Calculated properties

* PoSbBr (P3m1, trigonal): TPSS (remark: doubtful: the gap is so narrow that the bands may be inverted) electron effective mass m* 0.10 m_0
* MgCdSeTe (R3m): r2SCAN+D3(BJ)-ATM electron effective mass m* 0.16 m_0